Computed values

| formula | space group | system | method | remark | result |
|---|---|---|---|---|---|
| HfV2N (hafnium vanadium nitride) | P4/nmm | using the TiV2N cell parameters | MN12-L | - | calculated bandgap 0.0 eV |
| intermetallic LaScPt2Zn | I-4m2 | +3% biaxial strain in (001), no Poisson relaxation | r²SCAN | - | mean NN distance 2.834 Å; shortest bond length from Zn to its first coordination sphere 2.721 Å; distance from zinc to the furthest atom in its first coordination sphere 2.981 Å |
| AgPb2Br5 | C2/c | - | PBEsol | without LO-TO splitting | top zone-centre optical mode 136 cm^-1 |
| intermetallic IrRhPt10 | C2/m | +3% (001) biaxial strain | v2-sregTM | - | calculated bandgap 0.0 eV |
| intermetallic SrAu5 | F-43m | - | HSE06 | - | E_f -0.4 eV atom⁻¹ |
| intermetallic Ti2ZnAl3 | Cmmm | - | TPSS | doubtful: it includes the strain energy of another functional's geometry | E_f -0.4 eV atom⁻¹ |
| CdZn2SeTe2 | Imm2 | - | PBEsol | without LO-TO splitting | top zone-centre optical mode 212 cm^-1 |
| MgPd2As | Fm-3m | - | WC | - | stiffness matrix element C44 49.00 GPa; ν (Hill average) 0.388; polycrystalline longitudinal sound velocity 4.390 km/s; polycrystalline shear wave velocity 1.877 km/s; θ_D from elastic constants 252.4 K |
| Y2CuZn | P4/mmm | - | PBEsol | - | incompressibility 72 GPa |
| intermetallic WRu3 | Cmmm | using the WMo3 cell parameters | PBEsol | - | lowest Γ-point phonon frequency excluding acoustic modes (imaginary reported as negative) -201.3 cm^-1 |
| SnO (tin oxide) | Pmn21 | under +2.25% shear between [100] and [010] | r²SCAN+rVV10 | - | lowest Γ-point phonon frequency excluding acoustic modes (imaginary reported as negative) 103.1 cm^-1 |
| RbKNaAs (rubidium potassium sodium arsenide) | P63mc | - | r²SCAN | - | average electron effective mass 0.14 m_e |